Computed values

r2SCAN run on tetragonal V5Fe10Ga4Ge (space group No. 87), (112) surface plane finished: surface energy σ = 2.48 J m-2
r2SCAN run on tetragonal TaFe5C (space group No. 123), (110) surface plane finished: surface energy σ = 2.30 J m-2
r2SCAN run on orthorhombic V3CP (space group No. 62), (001) surface plane finished: surface energy σ = 2.17 J m-2
r2SCAN run on tetragonal V4MnFe3 (space group No. 123), (100) surface plane finished: surface energy σ = 2.55 J m-2